Within ωB97X-D3(BJ), gaseous SCl3⁺ (singlet, cation of: sulfur trichloride) is found to have a S–Cl interatomic distance (central atom to ligand) of 1.958 Å and a Cl-S-Cl bond angle of 104 deg.